{"compound": "amorphous SiO2 carrying 2.1 O-bound trimethylsilyl groups and 2.1 OH on each square nanometer", "system": "etch step (*O)3Si(OH) + HF(g) + H2O(g) → (*O)2SiF(OH) + *OH + H2O(g) (HF breaking the Si-O back bond, with H2O as the proton's relay), at the Si that starts bonded to O at 1.60, O at 1.61, O at 1.62 and O at 1.65 Å, whose 1.61 Å bond breaks, 1.45 nm² cell", "method": "rev-vdW-DF2//r²SCAN+rVV10", "remark": "not checked against measurements; one patch of a glass that a learned potential made; one site of one small amorphous model", "coadsorption energy E_coads of both reactant molecules (negative = bound) [eV]": -1.12, "ΔE_rxn with reactants and products at infinite separation [eV]": 0.81, "E(separated products) − E(separated reactants) at the best site found [eV]": -0.94}
{"compound": "OH/NH-terminated β-Si3N4(0001) (6.0 and 6.0 nm⁻², respectively)", "system": "etch step (*N)2(*NH)SiF + HF(g) + NH3(g) → (*N)2SiF2···*NH2 + NH3(g) (HF adding across the Si-N back bond (to *NH), with NH3 as the proton's relay), 1.50 nm² cell", "method": "HSE06-D3(BJ)//r²SCAN+rVV10", "remark": "not checked against measurements; a proton is already shared or passed in the adsorbed state; the surface is metastable, as it has a lower form", "coadsorption energy of the two molecules before reaction (negative = bound) [eV]": -1.36}